Q: What does SCAN give for Hf₂Ti₂N₄SO (Amm2, orthorhombic) (remark: doubtful: the cell and its end members may not have kept one structure)?
A: The energy of mixing from HfTiN2O and HfTiN2S in the I4mm structure is 69.53 meV/atom.